crystal	theory	shortest nearest-neighbor distance across the interface [angstrom]	interface dipole Δ [eV]
V5Si3(101) grown on PbSb2O6(11-20)	r²SCAN+rVV10	1.68	-0.33